Simulation summary

Crystal, Symmetry, System, Theory, Remark, Result
Ag2 Hg1 Se2 Sn1 Te2, #42, positive charge carriers (holes), r2SCAN + SOC, "The undoped crystal's own electrons and holes change the coefficient by 10 μV/K or more up to 10¹⁹ per cm³ at 300 K, up to 10²⁰ at 600 K and up to 10²⁰ at 900 K, and the second set's often at heavier doping and lower temperature too. Those values, of which some even have their sign reversed, hang on the overlap, and on giving electrons and holes the same relaxation time. r2SCAN can close a real gap. HSE06 gives these bands a gap of 0.12 eV", "Seebeck coefficient (1e+18 cm⁻³ doping, 300 K) -12 uV/K; Seebeck coefficient (1e+19 cm⁻³ doping, 300 K) 97 uV/K; Seebeck coefficient (1e+20 cm⁻³ doping, 300 K) 103 uV/K; Seebeck coefficient (1e+21 cm⁻³ doping, 300 K) 55 uV/K"
La-In compound LaIn3, #221, -, r2SCAN, -, critical temperature T_c (Coulomb pseudopotential μ* = 0.10) 2.1 K; critical temperature T_c (Coulomb pseudopotential μ* = 0.16) 0.82 K